DFT results

Calculations on Ni₆Pt₂Fe₆CoCr in Cm with DFT-r2SCAN yield a density of electronic states g(E) within roughly 0.4 eV on either side of the Fermi level of 0.889 states/eV per atom, a spin polarization near EF of -42.16 % and a largest atomic spin magnetic moment of 3.140 Bohr magnetons.